[HSE06 (partly with r2SCAN force constants) + T-matrix and Boltzmann transport] 4H-SiC, vacancy on Si's site, 4H, Si(k) site, q = +2, defect concentration 1×10²⁰ cm⁻³, free-carrier scattering neglected (remark: the same calculation in r2SCAN missed its lab check on dopants that give free carriers; the defect's scattering is probably a little low; the change in the bonds probably reaches beyond the atoms calculated; rough, as its electronic state depends on the k-points; a lower structure may have been missed; this charge state may not be the stable one): lattice thermal conductivity perpendicular to the c axis at 300 K = 145 W/m-K, κph(300 K) along c = 130 W/m-K